According to r²SCAN+rVV10, Nb8Pd [Fmmm] has a highest plasma frequency of any direction of 7.76 eV and a difference between the highest and the lowest plasma frequency of 3.77 eV.

At the r²SCAN+rVV10 level, CaIn5N2 [R-3m] shows a highest plasma frequency of any direction of 5.27 eV and a difference between the highest and the lowest plasma frequency of 4.08 eV.

At the r²SCAN+rVV10 level, Li3Zn2Si2 [P3m1] shows a highest plasma frequency of any direction of 5.26 eV and a difference between the highest and the lowest plasma frequency of 4.27 eV.

According to r²SCAN+rVV10, Hf2TaTe2 [I4/mmm] has a highest plasma frequency of any direction of 4.14 eV and a mean plasma frequency within the layers of 4.14 eV.

At the r²SCAN+rVV10 level, Zr3P2Te2 [R-3m] shows a highest plasma frequency of any direction of 3.93 eV and a difference between the highest and the lowest plasma frequency of 3.44 eV.

At the r²SCAN+rVV10 level, Li3Pt2F [R-3m] shows a highest plasma frequency of any direction of 7.52 eV and a difference between the highest and the lowest plasma frequency of 6.76 eV.

According to r²SCAN+rVV10, Sr3Hg2 [P4/mbm] has a highest plasma frequency of any direction of 3.37 eV and a difference between the highest and the lowest plasma frequency of 0.73 eV.

At the r²SCAN+rVV10 level, Li2Zn5 [P6/mmm] shows a highest plasma frequency of any direction of 6.69 eV and a difference between the highest and the lowest plasma frequency of 0.07 eV.

At the r²SCAN+rVV10 level, Pr2PtSi3 [P6/mmm] shows a highest plasma frequency of any direction of 3.40 eV and a difference between the highest and the lowest plasma frequency of 0.04 eV.

At the r²SCAN+rVV10 level, Sr7Tl6I2 [I4/mmm] shows a highest plasma frequency of any direction of 4.94 eV and a difference between the highest and the lowest plasma frequency of 4.26 eV.

At the r²SCAN+rVV10 level, TaNbTe4 [P2/m] shows a highest plasma frequency of any direction of 4.17 eV and a mean plasma frequency within the layers of 4.06 eV.

At the r²SCAN+rVV10 level, LiHg3 [P6_3/mmc] shows a highest plasma frequency of any direction of 7.88 eV and a difference between the highest and the lowest plasma frequency of 1.61 eV.

At the r²SCAN+rVV10 level, TiTa2Te6 [P-31m] shows a highest plasma frequency of any direction of 4.29 eV and a mean plasma frequency within the layers of 4.29 eV.

At the r²SCAN+rVV10 level, Y3Pd2Si3 [Cmcm] shows a highest plasma frequency of any direction of 3.04 eV and a ratio of the middle to the lowest plasma frequency of 1.9.

According to r²SCAN+rVV10, Ti2InN MAX phase has a highest plasma frequency of any direction of 3.38 eV and a difference between the highest and the lowest plasma frequency of 0.20 eV.

At the r²SCAN+rVV10 level, LaH [Fm-3m] shows a highest plasma frequency of any direction of 4.13 eV and a difference between the highest and the lowest plasma frequency of 0.00 eV.